Computed values

Crystal, Symmetry, Case, Method, Remark, Result
4H-SiC, -, "P_C–O_C, 4H polytype, charge +1, on the C site with 4 Si at 1.89 Å, atom: P with 4 Si at 2.16 to 2.24 Å, part of the defect", HSE06 ΔSCF on r2SCAN geometries, "such values missed their lab check, which had only other elements", P 2p binding energy minus that of phosphorus substituting for silicon in charge state +1 -3.07 eV
zinc-blende GaP, F-43m, "O on P's site, charge +1, atom: P with 4 Ga at 2.30 to 2.39 Å, 4.2 Å from the defect", PBEsol ΔSCF on r2SCAN geometries, "such values missed their lab check, which had only other elements", change in phosphorus 2p binding energy from its perfect-crystal value 0.42 eV
zinc-blende InP, -, "V_P, charge -1, atom: P with 4 In at 2.55 to 2.59 Å, 4.2 Å from the defect", HSE06 ΔSCF on r2SCAN geometries, "such values missed their lab check, which had only other elements; one k-point can split like atoms by about 0.3 eV", change in phosphorus 2p binding energy from its perfect-crystal value -0.41 eV
β-Si₃N₄, -, "P_Si, charge -1, atom: P with 3 N at 1.72 to 1.77 Å, part of the defect", PBEsol ΔSCF on r2SCAN geometries, "such values missed their lab check, which had only other elements", P 2p binding energy minus that of phosphorus substituting for silicon in charge state +1 -3.20 eV
wurtzite GaN, P63mc, "P on N's site next to interstitial N, charge +1, atom: P with 2 N at 1.74 to 1.78 Å and 4 Ga at 2.11 to 2.67 Å, part of the defect", r2SCAN ΔSCF, "such values missed their lab check, which had only other elements", "P 2p binding energy minus that of phosphorus substituting for gallium in charge state +2 -4.01 eV; initial-state component of the P 2p XPS chemical shift, referenced to phosphorus substituting for gallium in the +2 charge state -3.69 eV; final-state component of the P 2p CLS (vs. P_Ga with q = +2) -0.32 eV"
low quartz (SiO₂), -, "S_O–P_Si, charge -1, atom: P with 3 O at 1.65 to 1.68 Å, part of the defect", HSE06 ΔSCF on r2SCAN geometries, "such values missed their lab check, which had only other elements", P 2p binding energy minus that of phosphorus substituting for silicon in charge state +1 -5.34 eV
zinc-blende Si₀.₅Ge₀.₅, -, "P_Si–B_Ge, an ordered alloy, charge 0, atom: P with 1 B at 2.07 Å and 3 Ge at 2.43 to 2.44 Å, part of the defect", r2SCAN ΔSCF, "such values missed their lab check, which had only other elements; one k-point can split like atoms by about 0.3 eV", "P 2p binding energy minus that of phosphorus substituting for germanium in charge state +1 -0.46 eV; initial-state component of the P 2p XPS chemical shift, referenced to phosphorus substituting for germanium in the +1 charge state -0.31 eV; final-state component of the P 2p CLS (vs. P_Ge with q = +1) -0.15 eV"